Computed values

- Cd2CrGe2 (Imm2): DFT-PBE magnetization M 0.72 μ_B/atom